crystal  symmetry  method  ρ [g/cc]  E_hull (compound itself excluded from the hull) [meV/atom]  E_coh [eV atom⁻¹]  D(EF) [per eV per atom]
Nb6MnPd  Pm-3  r²SCAN  8.67  48  5.83  1.22
monoclinic Bi₂WTe₅  P2₁/m  r²SCAN+rVV10  7.91  127  3.33  0.18